SG4 gives the (110) face of CuNiHfMg (F-43m, no. 216) (8.8 Å thick layer) (remark: doubtful: it includes the strain energy of another functional's geometry) a surface formation energy of 1.74 J m-2. hybrid DFT (HSE06) gives the (101) face of AlZn5Ag4 (P4/mmm, no. 123) (11.0 Å thick layer) (remark: doubtful: it includes the strain energy of another functional's geometry) a surface formation energy of 0.78 J m-2. hybrid DFT (HSE06) predicts that the (111) face of Se (elemental selenium) (Pm-3m, no. 221) (9.7 Å thick layer) (remark: doubtful: it includes the strain energy of another functional's geometry) has a surface formation energy of 0.07 J m-2. In the lab, Se (P3121) shows a mean surface energy of 0.291 J/m² (sessile drop). DFT (r2SCAN) predicts that the (100) face of ScGdGe (I4/mmm, no. 139) (4.2 Å thick layer) (remark: doubtful: it includes the strain energy of another functional's geometry) has a surface formation energy of 1.20 J m-2.